First-principles data

Compound & Case & Method & Remark & Result \\
\hline
bare Cu(111) & bis(ethylcyclopentadienyl)ruthenium adsorbed on a full inhibitor layer of pyridine (bound by pyridine → C5H4N* + ½ H2; 4.7 per nm²), less one molecule per cell,, 1.48 nm² cell & optB88-vdW//r2SCAN+rVV10 & not checked against measurements & molecular adsorption energy (negative if bound) -1.12 eV \\
gas-phase reaction TiCl(OMe)3 → Ti(OMe)3 + Cl & - & a collision-limit estimate on ωB97M(2)//PBE0-D3(BJ) & not checked against measurements & log10 of an upper bound on the high-pressure rate constant in s⁻¹ (200 °C) -27.5; log10 of an upper bound on the high-pressure rate constant in s⁻¹ (300 °C) -19.4; log10 of an upper bound on the high-pressure rate constant in s⁻¹ (400 °C) -13.7 \\
surface step MoBr* + H* → Mo* + HBr* on the Mo(111) surface & - & harmonic transition-state theory on RPBE//rev-vdW-DF2 & probably too high; no saddle, and the path may rise further & log10 of the forward rate constant in s⁻¹ (200 °C, per site at unit coverages) -12.8; log10 of the forward rate constant in s⁻¹ (300 °C, per site at unit coverages) -8.1; log10 of the forward rate constant in s⁻¹ (400 °C, per site at unit coverages) -4.7 \\
amorphous InGaZnO_x (In/Ga/Zn molar ratio 4/1/1) & Ga atom (bonded to 4 O; 3.10 Å from the defect) at interstitial H (charge +1; as a hydroxyl; nearest metals In at 2.5 Å, In at 2.6 Å, In at 2.8 Å, Ga at 3.1 Å and In at 3.1 Å) & r2SCAN meta-GGA & such values missed their lab check; a learned potential made the glass & quadrupole coupling C_Q of ⁷¹Ga 15.3 MHz; field-gradient asymmetry η 0.28 \\